Simulation summary

According to r2SCAN meta-GGA, an In atom (with a share of the trapped electrons; neighbours O at 2.12, 2.15, 2.21 and 2.23 Å; nearest metal In at 2.74 Å; 3.24 Å from the defect) at interstitial H (charge -1; as a hydroxyl; nearest metals Ga at 2.3 Å, Zn at 2.5 Å, Zn at 3.0 Å, In at 3.2 Å and Zn at 3.4 Å) in a-InGaZnO (In:Ga:Zn = 1:3:2) (remark: not checked against measurements; a learned potential made the glass; metals trap two of the electrons, and in HSE06 such forms are almost never as stable as charge +1; without the cell's charged background, about 0.2 eV higher per unit of positive charge; with the core hole its sign may differ) has an initial-state In 1s core-level shift (CLS) from the mean In binding energy in the defect-free film of -0.06 eV and an initial-state indium 1s core-electron binding energy minus that of the same atom without the defect of -0.21 eV.

At the r2SCAN meta-GGA level, an In atom (bonded to 6 O; 2.78 Å from the defect) at an O vacancy with one H 3.0 Å away (charge -1; as H on metal; the missing O was bonded to 1 Ga and 2 Zn; the metals nearest to the vacant site are Ga at 1.6 Å, Zn at 1.7 Å, Zn at 2.0 Å, Zn at 3.0 Å and Zn at 3.2 Å) in a-InGaZnO (In:Ga:Zn = 5:1:3) (remark: not checked against measurements; a learned potential made the glass; it may ionize in a larger cell; metals trap two of the electrons, and in HSE06 such forms are almost never as stable as charge +1; without the cell's charged background, about 0.2 eV higher per unit of positive charge; with the core hole its sign may differ) shows an initial-state In 1s core-level shift (CLS) from the mean In binding energy in the defect-free film of -0.01 eV and an initial-state indium 1s core-electron binding energy minus that of the same atom without the defect of 0.03 eV.

According to r2SCAN meta-GGA, an In atom (bonded to 6 O; 3.37 Å from the defect) at interstitial H (charge +1; as a hydroxyl; nearest metals In at 2.5 Å, In at 2.6 Å, In at 2.6 Å, In at 3.0 Å and In at 3.4 Å) in amorphous In2O3 (remark: not checked against measurements; a learned potential made the glass; without the cell's charged background, about 0.2 eV higher per unit of positive charge; with the core hole its sign may differ) has an initial-state In 1s core-level shift (CLS) from the mean In binding energy in the defect-free film of -0.21 eV and an initial-state indium 1s core-electron binding energy minus that of the same atom without the defect of 0.04 eV.

According to r2SCAN meta-GGA, an In atom (bonded to 5 O; 3.95 Å from the defect) at an O vacancy holding one H (charge +1; as H on metal; the missing O was bonded to 2 In and 1 Ga; nearest metals Ga at 1.9 Å, In at 1.9 Å, In at 2.5 Å, Ga at 2.9 Å and Zn at 3.0 Å) in amorphous In-Ga-Zn oxide (In:Ga:Zn = 2:3:1) (remark: not checked against measurements; a learned potential made the glass; without the cell's charged background, about 0.2 eV higher per unit of positive charge; with the core hole its sign may differ) has an initial-state In 1s core-level shift (CLS) from the mean In binding energy in the defect-free film of 0.21 eV and an initial-state indium 1s core-electron binding energy minus that of the same atom without the defect of 0.02 eV.

According to r2SCAN meta-GGA, an In atom (bonded to 5 O; to 6 O without the defect; 2.61 Å from the defect) at an O vacancy (charge 0; the missing O was bonded to 4 In; nearest metals In at 1.9 Å, In at 2.3 Å, In at 2.6 Å, In at 2.6 Å and In at 2.8 Å) in a-InGaZnO (In:Ga:Zn = 3:1:1) (remark: not checked against measurements; a learned potential made the glass; it may ionize in a larger cell; with the core hole its sign may differ) has an initial-state In 1s core-level shift (CLS) from the mean In binding energy in the defect-free film of 0.21 eV and an initial-state indium 1s core-electron binding energy minus that of the same atom without the defect of 0.06 eV.

According to r2SCAN meta-GGA, an In atom (bonded to 5 O; 2.93 Å from the defect) at an O vacancy (charge 0; the missing O was bonded to 1 In and 3 Zn; nearest metals Zn at 1.5 Å, Zn at 1.7 Å, Zn at 1.8 Å, In at 2.8 Å and In at 2.9 Å) in a-In-Zn-O (cation ratio In:Zn = 1:2) (remark: not checked against measurements; a learned potential made the glass; with the core hole its sign may differ) has an initial-state In 1s core-level shift (CLS) from the mean In binding energy in the defect-free film of 0.22 eV and an initial-state indium 1s core-electron binding energy minus that of the same atom without the defect of -0.05 eV.

At the r2SCAN meta-GGA level, an In atom (bonded to 5 O; 2.45 Å from the defect) at an O vacancy (charge +2; the missing O was bonded to 4 In; nearest metals In at 2.1 Å, In at 2.2 Å, In at 2.5 Å, In at 2.7 Å and In at 3.0 Å) in a-InGaZnO (In:Ga:Zn = 10:1:1) (remark: not checked against measurements; a learned potential made the glass; includes a lasting rearrangement of the glass; without the cell's charged background, about 0.2 eV higher per unit of positive charge; with the core hole its sign may differ) shows an initial-state In 1s core-level shift (CLS) from the mean In binding energy in the defect-free film of 0.05 eV and an initial-state indium 1s core-electron binding energy minus that of the same atom without the defect of 0.07 eV.

According to r2SCAN meta-GGA, an In atom (bonded to 6 O; 3.56 Å from the defect) at an O vacancy holding one H (charge -1; as H on metal; the missing O was bonded to 2 In and 1 Ga; nearest metals Ga at 1.6 Å, In at 1.6 Å, In at 2.8 Å, Ga at 3.2 Å and Zn at 3.5 Å) in a-InGaZnO (In:Ga:Zn = 2:1:2) (remark: not checked against measurements; a learned potential made the glass; it may ionize in a larger cell; metals trap two of the electrons, and in HSE06 such forms are almost never as stable as charge +1; without the cell's charged background, about 0.2 eV higher per unit of positive charge; with the core hole its sign may differ) has an initial-state In 1s core-level shift (CLS) from the mean In binding energy in the defect-free film of -0.02 eV and an initial-state indium 1s core-electron binding energy minus that of the same atom without the defect of 0.05 eV.

At the r2SCAN meta-GGA level, an In atom (bonded to 5 O and 1 H; to 5 O without the defect; 2.24 Å from the defect) at an O vacancy holding one H (charge +1; as H on metal; the missing O was bonded to 2 In, 1 Ga and 1 Zn; nearest metals Ga at 1.8 Å, Zn at 2.1 Å, In at 2.2 Å, In at 2.5 Å and In at 3.4 Å) in a-InGaZnO (In:Ga:Zn = 3:2:1) (remark: not checked against measurements; a learned potential made the glass; without the cell's charged background, about 0.2 eV higher per unit of positive charge; with the core hole its sign may differ) shows an initial-state In 1s core-level shift (CLS) from the mean In binding energy in the defect-free film of 0.31 eV and an initial-state indium 1s core-electron binding energy minus that of the same atom without the defect of 0.32 eV.

At the r2SCAN meta-GGA level, an In atom (bonded to 6 O; 3.62 Å from the defect) at an O vacancy (charge 0; the missing O was bonded to 1 In and 2 Ga; nearest metals In at 1.6 Å, Ga at 1.7 Å, Ga at 2.2 Å, Zn at 3.4 Å and Zn at 3.5 Å) in a-InGaZnO (In:Ga:Zn = 2:1:1) (remark: not checked against measurements; a learned potential made the glass; with the core hole its sign may differ) shows an initial-state In 1s core-level shift (CLS) from the mean In binding energy in the defect-free film of 0.30 eV and an initial-state indium 1s core-electron binding energy minus that of the same atom without the defect of 0.03 eV.

According to r2SCAN meta-GGA, an In atom (bonded to 5 O; 3.87 Å from the defect) at an O vacancy holding one H (charge -1; as H on metal; the missing O was bonded to 1 In, 1 Ga and 1 Zn; nearest metals Zn at 1.7 Å, In at 2.0 Å, Ga at 2.6 Å, Ga at 3.4 Å and Ga at 3.6 Å) in amorphous InGaZnO4 cooled from the melt at 3 K/ps (remark: not checked against measurements; a learned potential made the glass; metals trap two of the electrons, and in HSE06 such forms are almost never as stable as charge +1; without the cell's charged background, about 0.2 eV higher per unit of positive charge; with the core hole its sign may differ) has an initial-state In 1s core-level shift (CLS) from the mean In binding energy in the defect-free film of 0.09 eV and an initial-state indium 1s core-electron binding energy minus that of the same atom without the defect of 0.09 eV.

At the r2SCAN meta-GGA level, an In atom (neighbours O at 2.04, 2.04, 2.06 and 2.06 Å; nearest metal Ga at 3.16 Å; 2.24 Å from the defect) at an O vacancy (charge +2; the missing O was bonded to 2 In and 2 Zn; nearest metals Zn at 2.2 Å, In at 2.2 Å, Zn at 2.6 Å, In at 2.6 Å and Ga at 3.3 Å) in a-InGaZnO (In:Ga:Zn = 5:1:6) (remark: not checked against measurements; a learned potential made the glass; without the cell's charged background, about 0.2 eV higher per unit of positive charge; with the core hole its sign may differ) shows an initial-state In 1s core-level shift (CLS) from the mean In binding energy in the defect-free film of 0.62 eV and an initial-state indium 1s core-electron binding energy minus that of the same atom without the defect of 0.41 eV.